compound; symmetry; theory; ⟨dNN⟩ for As [Å]
Al3 As6 B2 Ga1; Cm, No. 8; DFT-PBE; 2.198